Simulation summary

[RPBE] P diffusion along the (11-21)[1-100] symmetric tilt grain boundary in hcp Ru (remark: the same calculation in r2SCAN missed its lab check): ΔE_sub of P relative to the most stable P state there = 0.00 eV, energy of the P–vacancy pair on the Ru lattice sites above the P ground-state configuration there = 1.40 eV, relative stability of the P interstitial/interstitialcy (energy above the lowest-energy P state there) = 2.44 eV